{"formula": "bare Cu(111) slab", "case": "I atom (bonded to 3 Cu of the surface) of reacted HI (split into I (on Cu) and H (on Cu)), coverage 1.14 per nm²", "xc": "r²SCAN ΔSCF on r²SCAN+rVV10 geometries", "remark": "not checked against measurements; other products may be lower", "ΔBE(I 3d5/2) vs. I bonded to H in HI(g) (adsorbate-free surface work function Φ added) [eV]": -3.30, "initial-state contribution to the I 3d5/2 core-level shift relative to I bonded to H in gas-phase HI, with the work function of the adsorbate-free surface added [eV]": 0.48, "electronic relaxation part of the work-function-corrected iodine 3d5/2 XPS shift vs. I attached to H in HI vapour (Φ of the adsorbate-free surface added) [eV]": -3.78}
{"formula": "an adatom of F on the Se face on free-standing monolayer MoSSe (Janus 2H)", "xc": "r²SCAN+rVV10 with spin–orbit coupling", "remark": "such values missed their lab check", "trap level Et − Ev (0/+1) [eV]": 0.01, "trap depth Ec − Et (0/+1) [eV]": 1.59, "(+1/0) transition level referenced to vacuum [eV]": -5.81, "trap level Et − Ev (-1/0) [eV]": 0.58, "trap depth Ec − Et (-1/0) [eV]": 1.02, "(0/-1) transition level referenced to vacuum [eV]": -5.24}
{"formula": "alpha-Al2O3", "sg": "R-3c", "case": "Ca on Al's site, net spin 3 μB at charge +2 and 2 μB at charge +1", "xc": "HSE06", "remark": "the spin is unsure; the carrier changes its orbital on the way; such barriers missed their lab check, and real ones can be far lower", "Eb,p (classical, CC diagram, q = +1 before capture) [eV]": 0.21}
{"formula": "I in place of one Ti atom 4.2 Å below the Si-terminated C49-TiSi2(021) surface", "case": "axes a < c < b", "xc": "rev-vdW-DF2", "remark": "the real surface would probably be partly covered by its own adatoms", "height h of I above the top atoms of the bare surface [Å]": -3.83, "I displacement from the ideal lattice site [Å]": 0.79, "shortest I–Si distance [Å]": 2.60, "shortest I–Ti distance [Å]": 2.88, "Bader charge of the iodine atom [e]": -0.42, "maximum host-atom displacement [Å]": 0.72}
{"formula": "Ru(0001) (clean surface)", "case": "tricarbonyl(trimethylenemethane)ruthenium adsorbed on a full inhibitor layer of pentanenitrile (bound by BuCN → C5H8N* + ½ H2; 2.5 per nm²), 1.57 nm² cell", "xc": "transition-state theory on optB88-vdW//r²SCAN+rVV10", "remark": "not checked against measurements; with estimated vibrations", "Arrhenius desorption activation energy of the intact molecule at 250 °C [eV]": 0.74, "log10(k_des/s⁻¹) for molecular desorption at 150 °C": 8.8, "log10(k_des/s⁻¹) for molecular desorption at 250 °C": 10.5, "log10(k_des/s⁻¹) for molecular desorption at 350 °C": 11.6}
{"formula": "amorphous multicomponent oxide with In, Ga and Zn cations in a mole ratio of 5:1:3", "case": "O atom (bonded to 4 In at 2.15 to 2.22 Å) (the 3rd highest in coupling of 3 such), defect-free, quenched sample 1", "xc": "r²SCAN with semicore states", "remark": "such values missed their lab check; a learned potential made the glass", "oxygen-17 quadrupolar coupling C_Q [MHz]": -2.40}
{"formula": "(CH3)3CNH2 on Mo/N-terminated β-Mo2N(001)", "xc": "r²SCAN+rVV10//rev-vdW-DF2", "remark": "the same calculation in rev-vdW-DF2 missed its lab check on binding energies", "harmonic free energy of adsorption at 10 Pa and 200 °C [eV]": -0.42, "harmonic free energy of adsorption at 10 Pa and 300 °C [eV]": -0.16, "harmonic free energy of adsorption at 10 Pa and 400 °C [eV]": 0.10}
{"formula": "bare Ir(111) slab", "case": "Si atom (bonded to 3 C and Cl) of intact adsorbed SiMe3Cl, coverage 0.98 per nm²", "xc": "r²SCAN ΔSCF on r²SCAN+rVV10 geometries", "remark": "its lab check passed, but had no case like this; at best metastable, as a reacted form is lower", "EB(Si 2p3/2) (EF = 0, calibrated to one experimental line) [eV]": 100.98}
{"formula": "amorphous InGaZnO4 (cooled at 270 K/ps)", "case": "O atom (neighbours Ga at 1.84 Å (which has 4 O), In at 2.07 Å (5 O), In at 2.17 Å (5 O)), defect-free, quenched sample 1, 1 eV broadening, energy scale calibrated to ZnO's measured peak", "xc": "LAK with a full core hole on r²SCAN geometries", "remark": "such values missed their lab check; a learned potential made the glass", "onset energy of the oxygen K-edge NEXAFS spectrum at the 0.25 Mb level [eV]": 531.65, "O K-edge absorption centroid position in the 528–548 eV window [eV]": 538.47, "location of the 1st of 4 maxima in the O K-edge absorption cross-section [eV]": 533.3, "energy of the 2nd of 4 peaks in the O K-edge XANES [eV]": 535.7, "O K-edge absorption peak energy (3rd of 4 peaks) [eV]": 540.6, "X-ray absorption peak energy Ep (O K edge, 4th of 4 peaks) [eV]": 544.1}
{"formula": "surface reaction SiH4(ads) + Br(ads) → SiH3(ads) + HBr(ads) on Si-terminated TiSi(210) (lattice parameters b < c < a)", "xc": "rev-vdW-DF2", "remark": "not checked against measurements", "ΔE_rxn (species adsorbed separately) [eV]": 1.20}
{"formula": "wurtzite Ga0.75Sc0.25N with charge-compensating vacancies on 2.08% of cation sites and 2.08% of N sites", "case": "stress-free, one quasi-random Ga35Sc12N47 cell", "xc": "LDA", "remark": "the same calculation in HSE06 missed its lab check", "theoretical bandgap (counting any defect levels) [eV]": 1.2}
{"formula": "gaseous Co(CO)2(NO)(NCMe)⁻", "case": "doublet, anion of: (acetonitrile)dicarbonyl(nitrosyl)cobalt", "xc": "ωB97X-D3(BJ)", "remark": "the ion is at best metastable", "energy of zero-point vibrations [eV]": 1.862}
{"formula": "an N dangling bond (backed by two Si) near the interface of nitrided SiO2 on Si(110)", "case": "0.2 Å into the Si from interface 2", "xc": "HISS", "remark": "one site in one model; shallow levels aren't counted; the defect moves or rebonds away from this site", "thermodynamically stable charge state with the Fermi level at the Si valence band maximum [e]": 1, "q at EF = E_CBM of Si [e]": 0.00}
{"formula": "the gas-phase dissociative electron attachment e⁻ + MnBr(CO) → Mn(CO)⁻ + Br", "xc": "B2GP-PLYP-D3(BJ)//ωB97X-D3(BJ)", "remark": "not checked against measurements; spin-contaminated", "thermochemical threshold at 0 K [eV]": 3.13}
{"formula": "amorphous Si3N4 surface with 4.3 NH2 nm⁻² and 4.3 NH nm⁻²", "case": "inhibitor layer of benzaldehyde (bound by benzaldehyde + H* → C7H7O*), 1.16 nm² cell, 0.9 molecules per nm²", "xc": "r²SCAN+rVV10", "remark": "one patch of a glass that a learned potential made; the slab has a lower form; this layer may not form", "covered area fraction (van der Waals spheres)": 0.32, "maximum opening diameter [Å]": 7.4, "mean height of the topmost atoms of the molecules above the surface [Å]": 3.8}
{"formula": "interstitial W inside the layer in free-standing monolayer WSe2 (2H) under 4% biaxial tension", "xc": "r²SCAN+rVV10", "lowest-energy charge state for a mid-gap Fermi level [e]": 0.00}
{"formula": "[Au(OH)3(H2O)](aq)", "case": "square planar, singlet", "xc": "ωB97M-V/SMD//B3LYP-D4 with no outer waters", "minimum gold–hydroxide Wiberg bond index": 0.45, "largest Au–hydroxide Wiberg bond order": 0.57, "Wiberg index of the gold–water bond": 0.26}
{"formula": "4H-silicon carbide", "sg": "P63mc", "case": "W incorporated on the Si sublattice, 4H polytype, charge +1, spin 1/2, on the quasi-cubic site of Si, about Cs symmetry, nucleus: W with 4 C at 1.98 to 2.01 Å, part of the defect and with the most spin", "xc": "HSE06", "remark": "transition-metal guests' couplings missed their lab check; much of the isotropic part may be the PAW potential's error; the PAW potential made test molecules' isotropic parts too large; the orbital term is left out, and may be large; the isotropic part lacks core polarization; in a test radical the isotropic part was over 25% off the all-electron value", "¹⁸³W isotropic hyperfine coupling constant [MHz]": -92.0}
{"formula": "rutile tin dioxide", "case": "N incorporated on the O sublattice adjacent to Sb incorporated on the Sn sublattice, charge 0, atom: O with 1 Sb at 2.03 Å and 2 Sn at 2.10 to 2.11 Å, 2.0 Å from the defect", "xc": "r2SCAN", "net Bader charge on O in the ground state [e]": -1.27, "Bader charge difference Δq of O (defective minus pristine crystal) [e]": 0.02}
{"formula": "aluminum nitride", "sg": "P63mc", "case": "ordered substitutional alloy with Zn occupying 1/8 of the Al sites, wurtzite structure, neutral Al7ZnN8 cell of symmetry P3m1, in tension along [0001], other stresses relaxed", "xc": "r2SCAN", "volume change at 15% tensile strain [%]": 11.5, "volume change at 15.6% tensile strain [%]": 12.1, "volume change at 15.9% tensile strain [%]": 12.5}
{"formula": "otherwise H-terminated Si(001)-2×1", "case": "band of the Si-H stretch of SiH bonded to three Si (2 modes per cell) at the reacting site after the step Cl* + H* → HCl(g) (with one atom from each of two neighbouring top atoms that aren't dimerised (SiH-Cl and SiH-H); each site atom also has an outer H), 2.4 nm² cell", "xc": "PBEsol", "remark": "not checked against measurements; the product may have lower forms", "infrared intensity I⊥ (per cell, field perpendicular to the surface plane) [km/mol]": 27}
{"formula": "vapor-phase elimination of atomic O from CH2FO to give CH2F", "case": "parent molecule: fluoromethoxy radical", "xc": "B2GP-PLYP-D3(BJ)//ωB97X-D3(BJ)", "remark": "not checked against measurements", "bond dissociation energy (BDE) at 0 K [eV]": 4.23}
{"formula": "O vacancy with extra NH, near the a-HfO2/a-In2O3 interface", "case": "1.0 Å into the amorphous HfO2 from interface 1", "xc": "HSE06", "remark": "one site in one model", "net spin polarization N↑ − N↓ in charge state 0 [μ_B]": 0.00}
{"formula": "zinc-blende AlAs", "sg": "F-43m", "case": "F on As's site, charge +2, F relaxed off the site, no free-carrier scattering", "xc": "r²SCAN + T-matrix and Boltzmann transport", "remark": "this method missed its lab check on dopants that give free carriers; the defect's scattering is probably a little low", "threshold defect concentration (10% decrease in lattice thermal conductivity κ_lat, 300 K) [cm⁻³]": 1.8e+18, "threshold defect concentration (50% decrease in lattice thermal conductivity κ_lat, 300 K) [cm⁻³]": 2.3e+19}
{"formula": "tetragonal hafnia", "case": "interstitial Ta", "xc": "r²SCAN with HSE06 band edges", "remark": "a lower state may be missing; spin-orbit coupling matters here, and is left out; less sure for a partly filled d or f shell; the host's gap may be too narrow", "trap level Et − Ev (+1/+3) [eV]": 3.96, "trap depth Ec − Et (+1/+3) [eV]": 2.40}
{"formula": "amorphous SiO2 with 4.1 OH per 100 Å² of surface", "case": "tricarbonyl(trimethylenemethane)ruthenium adsorbed on a full inhibitor layer of pivalic acid (bound by tBuCOOH + OH* → C5H9O2* + H2O; 2.8 per nm²), 1.45 nm² cell, gas at 10 Pa", "xc": "transition-state theory on ωB97M-V//r²SCAN+rVV10", "remark": "not checked against measurements; one patch of a glass that a learned potential made; the slab has a lower form; with estimated vibrations", "log10 of the fractional coverage of physisorbed or chemisorbed intact molecules in equilibrium with the gas at 250 °C, not counting reactions": -7.4}
{"formula": "an extra La atom in hydrogenated amorphous carbon (a-C:H) with 36% H", "case": "charge 0, mean over cells", "xc": "r2SCAN", "remark": "not checked against measurements; the glass is a bond-switching model; charge or spin leaves the guest in some cells; a lower path may be missing", "Em for migration 10 Å away from the lowest-energy site [eV]": 2.51}
{"formula": "(10-10) 180° domain wall in wurtzite Al0.833Mg0.083Si0.083N", "case": "the zigzag inversion boundary IDB*, one random arrangement of 216 sites", "xc": "r²SCAN+rVV10", "mean bond distance around Al atoms in the domain interior [Å]": 1.892, "mean bond distance around Mg atoms in the domain interior [Å]": 2.026, "mean bond distance around Si atoms in the domain interior [Å]": 1.782, "mean Al bond length at the domain wall [Å]": 1.885, "mean Mg bond length at the domain wall [Å]": 2.020, "mean Si bond length at the domain wall [Å]": 1.780}
{"formula": "gas-phase reaction SiMe3(NMe2) + NH3 → SiMe3(NH2) + HNMe2", "xc": "ωB97M(2)//PBE0-D3(BJ)", "remark": "not checked against measurements; the barrier from the reactants' complex may be much higher", "single-step enthalpy barrier at 298 K from separated reactants [kJ mol⁻¹]": 134.9}
{"formula": "gas-phase reaction Ti(C5Me5)Cl3 → Ti(C5Me5)Cl2 + Cl", "xc": "ωB97M(2)//PBE0-D3(BJ)", "bond dissociation energy at 298 K (as an enthalpy) [kJ mol⁻¹]": 383.2}
{"formula": "dissociative attachment of an electron to an isolated GaCl3(thf) molecule to give GaCl2(thf) and an atomic chlorine anion", "case": "thf: tetrahydrofuran", "xc": "r²SCAN-D4//ωB97X-D3(BJ)", "remark": "not checked against measurements", "thermochemical threshold at 0 K [eV]": 0.87}
{"formula": "charge-compensated Al-doped tetragonal Hf0.5Zr0.5O2 (P42/nmc) with Al on 6.25% of cation sites and vacancies on 1.56% of O sites", "case": "clamped to the polar phase's (111) plane at +3% biaxial strain, in its own lowest orientation, one quasi-random Hf15Zr15Al2O63 cell", "xc": "r2SCAN", "remark": "not checked against measurements; the tetragonal cell is distorted, and is tetragonal only on average", "shortest axis of the pseudocubic unit cell [Å]": 5.100, "pseudocubic lattice parameter bpc, with apc ≤ bpc ≤ cpc [Å]": 5.115, "longest pseudocubic lattice parameter [Å]": 5.252}